With CCSD(T)-corrected RPA+rSE//r²SCAN+rVV10, we obtain for the NH3 + bare siloxane-terminated α-quartz SiO2(0001) system (coverage 0.70 per nm², intact) (remark: not checked against measurements) an adsorption energy, negative when adsorption is favourable of -0.16 eV.
Calculations on SiCl4 on the Si(100)-(2×1):Br surface, one Br on every dimer atom (coverage 0.85 per nm², intact) with ωB97M-V//r²SCAN+rVV10 (remark: not checked against measurements) yield an adsorption energy, negative when adsorption is favourable of -0.35 eV.
Calculations on CoCp2 adsorbed on β-Si3N4(0001) with 6.0 NH2 and 6.0 NH per nm² (coverage 0.67 per nm², intact) with r²SCAN+rVV10 (remark: not checked against measurements) yield an adsorption energy, negative when adsorption is favourable of -0.53 eV.
With optB88-vdW//rev-vdW-DF2, we obtain for atomic F on F-precovered Mo(110) (7.1 F/nm²) (1.12 nm² cell) (remark: the same calculation in rev-vdW-DF2 missed its lab check on clean surfaces; the layer rearranges into a higher form than its reference, and a lower one may exist) a surface binding energy of the adsorbate, Eb (negative if bound) of -4.86 eV and a change in adsorption energy relative to the clean surface (positive = weaker binding) of 0.32 eV.
With optB88-vdW//rev-vdW-DF2, we obtain for chd adsorbed on Si-terminated hexagonal MoSi2(10-11) (chd: 1,3-cyclohexadiene) (remark: the same calculation in rev-vdW-DF2 missed its lab check) a surface binding energy of the adsorbate, Eb (negative if bound) of -1.46 eV and a formation energy referenced to gas-phase CH4 and H2 of 5.04 eV.
Calculations on amorphous HfO2 with 6.7 F per nm², with adsorbed CF2 (coverage 0.84 per nm², intact) with rev-vdW-DF2//r²SCAN+rVV10 (remark: not checked against measurements; one small patch, and a learned potential made the glass; the surface is metastable, as it has a lower form; at best metastable, as a reacted form is lower in r2SCAN+rVV10; a bond of the surface opens) yield an adsorption energy, negative when adsorption is favourable of -1.23 eV.
With rev-vdW-DF2, we obtain for Al(N(CH3)2)3 adsorbed on Al-terminated θ-CuAl2(001) (remark: this method missed its lab check) a surface binding energy of the adsorbate, Eb (negative if bound) of -2.69 eV and a ΔE_form (ref. Al(s), CH4(g), NH3(g), H2(g)) of 2.29 eV.
With rev-vdW-DF2, we obtain for NH3 on CH2CHCH2-precovered Rh(111) (3.0 CH2CHCH2/nm²) (1.01 nm² cell) (remark: this method missed its lab check on clean surfaces) a surface binding energy of the adsorbate, Eb (negative if bound) of -0.77 eV and a change in adsorption energy relative to the clean surface (positive = weaker binding) of 0.37 eV.